Computed values

We ran hybrid DFT (HSE06) on CoSeO₃·H₂O [P2₁/c, monoclinic] and found that its calculated band gap is 4.67 eV.
When NaCeTi2O6 [Pmn21] is calculated with r2SCAN+U, the calculated band gap is 0.70 eV.
We ran hybrid DFT (HSE06) on UAgTlTe₃ [Cmcm, orthorhombic] and found that its calculated band gap is 1.38 eV.
When CsTiO(AsO4) [Pna21] is calculated with DFT (r2SCAN), the calculated band gap is 3.53 eV.
When Am₂OCl₈ [Immm, orthorhombic] is calculated with r2SCAN+rVV10, the calculated band gap is 0.00 eV.
When C₁₄H₁₂N₄O₃ [P-1, triclinic] is calculated with hybrid DFT (HSE06), the calculated band gap is 4.07 eV.
We ran hybrid DFT (HSE06) on AgScS₂O₈ [C2/m, monoclinic] and found that its calculated band gap is 5.25 eV.
We ran hybrid DFT (HSE06) on Fr₅H₃Br₂ [C2/m, monoclinic] and found that its calculated band gap is 3.44 eV.
When La₂CaBa₃Te₆ [C2/m, monoclinic] is calculated with hybrid DFT (HSE06), the calculated band gap is 0.00 eV.
We ran hybrid DFT (HSE06) on C₄H₃N₂O₃PZn [P2₁/c, monoclinic] and found that its calculated band gap is 4.18 eV.
When Ba3Bi2RuO9 [P-1] is calculated with hybrid DFT (HSE06), the calculated band gap is 1.28 eV.
When C4H7I2NS2 [Cc] is calculated with hybrid DFT (HSE06), the calculated band gap is 3.19 eV.